Calculated properties

PBE gives W3Re (space group P42/mmc) an energy of formation of 0.12 eV per atom.
PBE predicts that a 2D sheet of GaInO₂ (remark: doubtful: it includes the strain energy of another functional's geometry) has an energy of formation of -1.19 eV per atom.
LDA predicts that K₄BrClI₂ (space group P2₁/m) (SL with (m, n) = (2, 2)) has an energy of formation of -1.91 eV per atom.
PBEsol predicts that CoMnAg₂O₄ (space group P6̄m2) (SL with (m, n) = (2, 2)) has an energy of formation of -1.00 eV per atom.